Computed values

Formula & Symmetry & Theory & Result \\
\hline
tetragonal lead titanium oxide & P4mm & PBE0 & calculated band-gap energy 3.60 eV \\
LiMoP$_{2}$O$_{8}$ & P3 & WC & highest spin magnetic moment among all atomic sites 0.830 μB \\